{"formula": "interstitial H atom in the subsurface layers of the Ni/Si-terminated NiSi(111) slab", "case": "axes b < a < c, the most weakly bound atom of an adsorbed layer of 10.4 H atoms/nm² (8 per cell), with the others left on the surface, most stable site up to 2.15 Å deep", "xc": "rev-vdW-DF2", "H height above the topmost atoms of the clean surface [Å]": -0.83, "shortest d(H–Ni) [Å]": 1.62, "distance between H and its nearest H neighbour in the adsorbed layer [Å]": 2.23, "atoms-in-molecules (AIM) charge of hydrogen [e]": -0.23}
{"formula": "subsurface interstitial H under the Al-terminated γ-TiAl(110) surface", "case": "indices of the four-atom cell, 1.5 H atoms/nm², most stable site up to 2.15 Å deep", "xc": "rev-vdW-DF2", "H height above the topmost atoms of the clean surface [Å]": -2.76, "shortest d(H–Ti) [Å]": 1.98, "shortest d(H–Al) [Å]": 2.04, "atoms-in-molecules (AIM) charge of hydrogen [e]": -0.89}
{"formula": "subsurface interstitial H under the Pd(100) surface", "case": "1.6 H atoms/nm², most stable site up to 2.15 Å deep", "xc": "rev-vdW-DF2", "H height above the topmost atoms of the clean surface [Å]": -0.75, "shortest d(H–Pd) [Å]": 1.75, "atoms-in-molecules (AIM) charge of hydrogen [e]": -0.04}
{"formula": "subsurface interstitial H under the Mo(110) surface", "case": "the most weakly bound atom of an adsorbed layer of 10.7 H atoms/nm² (6 per cell), with the others left on the surface, most stable site up to 2.15 Å deep", "xc": "rev-vdW-DF2", "H height above the topmost atoms of the clean surface [Å]": -0.38, "shortest d(H–Mo) [Å]": 1.84, "H-to-nearest-H distance [Å]": 2.05, "distance between H and its nearest H neighbour in the adsorbed layer [Å]": 2.05, "atoms-in-molecules (AIM) charge of hydrogen [e]": -0.47}
{"formula": "subsurface interstitial H under the Ir(100) surface", "case": "1.7 H atoms/nm², most stable site 2.15 to 4.3 Å deep", "xc": "rev-vdW-DF2", "remark": "the real surface reconstructs, unlike this one", "H height above the topmost atoms of the clean surface [Å]": -3.67, "shortest d(H–Ir) [Å]": 1.92, "atoms-in-molecules (AIM) charge of hydrogen [e]": 0.01}
{"formula": "Al-terminated θ-CuAl₂(001) with one Cu atom 3.5 Å below the surface replaced by H", "case": "H sits at the side of the vacancy, whose formation is included", "xc": "rev-vdW-DF2", "H height above the topmost atoms of the clean surface [Å]": -2.87, "off-centre displacement of the hydrogen atom [Å]": 1.12, "shortest d(H–Cu) [Å]": 1.75, "shortest d(H–Al) [Å]": 1.86, "atoms-in-molecules (AIM) charge of hydrogen [e]": -0.68, "max. host atom displacement [Å]": 0.40}
{"formula": "the transition state for diffusion of H into the Al(111) surface", "case": "2.0 H atoms/nm², between its most stable site up to 2.15 Å deep and that 2.15 to 4.3 Å deep", "xc": "rev-vdW-DF2", "H height above the topmost atoms of the clean surface [Å]": -2.56, "shortest d(H–Al) [Å]": 1.80, "atoms-in-molecules (AIM) charge of hydrogen [e]": -1.05}
{"formula": "single H_Si defect 0.6 Å beneath the Si-terminated (111) surface of C54-TiSi₂", "case": "axes a < b < c, H sits at the side of the vacancy, whose formation is included", "xc": "rev-vdW-DF2", "remark": "the clean surface is partly reconstructed", "H height above the topmost atoms of the clean surface [Å]": -0.54, "off-centre displacement of the hydrogen atom [Å]": 1.18, "shortest d(H–Ti) [Å]": 1.86, "atoms-in-molecules (AIM) charge of hydrogen [e]": -0.52, "max. host atom displacement [Å]": 0.19}
{"formula": "H_ad on the (111) face of Rh", "case": "1.8 hydrogen atoms per square nanometre, energetically most favourable site", "xc": "rev-vdW-DF2", "H height above the topmost atoms of the clean surface [Å]": 1.00, "shortest d(H–Rh) [Å]": 1.86, "atoms-in-molecules (AIM) charge of hydrogen [e]": -0.15}
{"formula": "substitutional H at a top-layer Al site of the Al/Ir-terminated IrAl(110) surface", "case": "H sits at the side of the vacancy, whose formation is included", "xc": "rev-vdW-DF2", "H height above the topmost atoms of the clean surface [Å]": 0.52, "off-centre displacement of the hydrogen atom [Å]": 1.59, "shortest d(H–Ir) [Å]": 1.81, "atoms-in-molecules (AIM) charge of hydrogen [e]": -0.13, "max. host atom displacement [Å]": 0.08}
{"formula": "one hydrogen atom incorporated on the molybdenum sublattice of tetragonal MoSi₂ at 5.0 Å below the silicon-terminated (112) face", "case": "H sits at the side of the vacancy, whose formation is included", "xc": "rev-vdW-DF2", "H height above the topmost atoms of the clean surface [Å]": -5.65, "off-centre displacement of the hydrogen atom [Å]": 1.52, "shortest d(H–Mo) [Å]": 1.80, "shortest d(H–Si) [Å]": 1.90, "atoms-in-molecules (AIM) charge of hydrogen [e]": -0.40, "max. host atom displacement [Å]": 0.22}
{"formula": "subsurface interstitial H under the Ru/Si-terminated CsCl-type RuSi(110) surface", "case": "1.4 × 10¹⁴ H atoms/cm², most stable position down to a depth of 2.15 Å", "xc": "rev-vdW-DF2", "H height above the topmost atoms of the clean surface [Å]": -0.49, "shortest d(H–Ru) [Å]": 1.84, "shortest d(H–Si) [Å]": 1.96, "atoms-in-molecules (AIM) charge of hydrogen [e]": -0.27}
{"formula": "Al/Sc-terminated Al₃Sc(111) with H at the transition state for inward diffusion", "case": "10.3 H/nm² (9/cell), weakest-bound adatom, surface ↔ subsurface (≤ 2.15 Å deep), most stable site of each, rest on the surface", "xc": "rev-vdW-DF2", "remark": "the saddle leads to a state with another adatom moved", "H height above the topmost atoms of the clean surface [Å]": 0.06, "shortest d(H–Al) [Å]": 1.72, "shortest d(H–Sc) [Å]": 2.06, "H-to-nearest-H distance [Å]": 2.09, "distance between H and its nearest H neighbour in the adsorbed layer [Å]": 2.09, "atoms-in-molecules (AIM) charge of hydrogen [e]": -0.85}
{"formula": "H_ad on NiAl(110) (mixed Al/Ni termination)", "case": "most favorable site of the most weakly adsorbed atom at a surface coverage of 10.0 H atoms per nm² (7 per supercell), the rest left on the surface", "xc": "rev-vdW-DF2", "H height above the topmost atoms of the clean surface [Å]": 1.13, "shortest d(H–Ni) [Å]": 1.60, "shortest d(H–Al) [Å]": 1.99, "distance between H and its nearest H neighbour in the adsorbed layer [Å]": 2.39, "atoms-in-molecules (AIM) charge of hydrogen [e]": -0.55}
{"formula": "the transition state for diffusion of H into the Ru(0001) surface", "case": "the most weakly bound atom of an adsorbed layer of 15.7 H atoms/nm² (9 per cell), with the others left on the surface, between its most stable site up to 2.15 Å deep and that 2.15 to 4.3 Å deep", "xc": "rev-vdW-DF2", "H height above the topmost atoms of the clean surface [Å]": -1.99, "shortest d(H–Ru) [Å]": 1.68, "distance between H and its nearest H neighbour in the adsorbed layer [Å]": 3.10, "atoms-in-molecules (AIM) charge of hydrogen [e]": -0.17}
{"formula": "transition state for diffusion of H into the ferromagnetic Ni(111) surface", "case": "θ_H = 2.1 atoms/nm², between the lowest energy minima in the depth ranges 0–2.15 Å and 2.15–4.3 Å", "xc": "rev-vdW-DF2", "H height above the topmost atoms of the clean surface [Å]": -1.91, "shortest d(H–Ni) [Å]": 1.54, "atoms-in-molecules (AIM) charge of hydrogen [e]": -0.18, "change in the slab's magnetic moment [μB]": -0.8}